Calculated properties

Task: estimate the DFT-r2SCAN result for Cs12BaSn5I12 [P3m1, trigonal].
Answer: formation enthalpy -1.46 eV per atom

Q: What does HSE06+D3 give for IBr [Cmcm, orthorhombic] (non-spin-polarized)?
A: The formation enthalpy is -0.06 eV per atom.
In experiments on IBr (Cmc21), the formation enthalpy is -10.5 kJ/mol (298 K).